Nb2Zr2Ge3 (C2/m) ((001) plane strained biaxially by +1.5%) was studied in r2SCAN+SOC, where its density of states N(E) averaged over approximately EF ± 0.2 eV equals 0.412 states/eV per atom.
blue gold (In2Au) ((110) plane strained biaxially by +3%, remaining dimensions unchanged) was studied in r2SCAN, where its density of states N(E) averaged over approximately EF ± 0.2 eV equals 0.348 states/eV per atom, its average electron speed at the Fermi level equals 11.75 10⁵ m/s and its half-trace of the in-plane stress tensor (compression negative) equals 3.746 GPa.